First-principles data

a free-standing (112) film of 8 cation layers cut from tetragonal (P42/nmc) Hf0.5Zr0.5O2 (indexed on a 3.6 × 3.6 × 5.2 Å cell, Hf and Zr in alternate planes, with 4 H2O taken up on each face per 37 Å² cell) was studied in one-shot HSE06 on r²SCAN+rVV10 orbitals and geometries (remark: not checked against measurements; it may have no barrier to the lower form; sensitive to the arrangement of H; only metastable; the k-mesh can miss a band edge), where its χ (bulk CBM, two-surface average) equals 1.00 eV.
Within one-shot HSE06 on r²SCAN+rVV10 orbitals and geometries, an isolated slab with 8 metal-atom layers built from bulk P42/nmc ZrO2 in the (112) orientation (indices based on a 3.6 × 3.6 × 5.2 Å unit cell, 2×1 in-plane supercell, no adsorbates) (remark: not checked against measurements; it may have no barrier to the lower form; only metastable; the k-mesh can miss a band edge) is found to have a χ (bulk CBM, two-surface average) of 2.00 eV.
a free-standing (001) slab of polar orthorhombic (Pca21) HfO2 with 8 cation layers (polar axis along c, 2 H2O adsorbed on each surface and 1 H⁺ transferred from the positive to the negative surface per 26 Å² cell) was studied in r²SCAN+rVV10 (remark: not checked against measurements; sensitive to the arrangement of H; the k-mesh can miss a band edge), where its EA (bulk band edge, positive polar face) equals 1.15 eV and its EA (bulk band edge, negative polar face) equals 0.23 eV.